ZnCdPbO3 (P4mm), pressurized to 6 GPa | LDA | electronic density of states near the Fermi level (within about 0.4 eV) 0.079 states/eV per atom
spinel LiTi2O4 (Fd-3m), +1.5% biaxial strain in the (001) plane | GGA-PBEsol | electronic density of states near the Fermi level (within about 0.4 eV) 0.338 states/eV per atom | E(ε) − E(0) 2.735 meV atom⁻¹ | mean in-plane normal stress in the tension-positive convention 3.020 GPa
Hf2Ta3NbN6 (P-6m2) | GGA-PBEsol | electronic density of states near the Fermi level (within about 0.4 eV) 0.265 states/eV per atom
RuCoNi2Si8 (P4mm), -4.5% biaxial strain in the (100) plane | LDA | electronic density of states near the Fermi level (within about 0.4 eV) 0.296 states/eV per atom